Calculated properties

With harmonic transition-state theory on r2SCAN+rVV10//rev-vdW-DF2, we obtain for the reaction Me-amd* + O* → CH3NC(CH2)NCH3* + OH* on Ru(10-11) (Me-amd: N,N'-dimethylacetamidinate) (remark: the same calculation in rev-vdW-DF2 missed its lab check on barriers; the barrier may be too low, as DFT didn't follow the whole path) a log10 of the forward rate constant in s⁻¹ (200 °C, per site at unit coverages) of -0.3, a log10 of the forward rate constant in s⁻¹ (300 °C, per site at unit coverages) of 1.9, a log10 of the forward rate constant in s⁻¹ (400 °C, per site at unit coverages) of 3.5 and a log10 of the backward rate constant in s⁻¹ (300 °C, per site at unit coverages) of 4.8. With harmonic transition-state theory on optB88-vdW//rev-vdW-DF2, we obtain for the reaction HCOOH* → HCO* + OH* on Mo(110) precovered with 7.1 F per nm² (1.12 nm² cell) (remark: the same calculation in rev-vdW-DF2 missed its lab check on clean surfaces' barriers; the layer rearranges into a higher form than its reference, and a lower one may exist; the barrier may be too high, as the path starts above the reactants' lowest state) a log10 of the forward rate constant in s⁻¹ (200 °C) of 9.1, a log10 of the forward rate constant in s⁻¹ (300 °C) of 9.8, a log10 of the forward rate constant in s⁻¹ (400 °C) of 10.4 and a log10 of the backward rate constant in s⁻¹ (300 °C, per site at unit coverages) of -1.0.